According to r2SCAN+U, Rh3VO6 (R3) (remark: the magnetic order is undecided) has a total magnetic moment per atom of 0.20 μB/atom.

At the DFT (r2SCAN) level, the (112) face of MoTc₂Ge (P4₂/mmc, No. 131) shows a vacuum work function of 4.38 eV.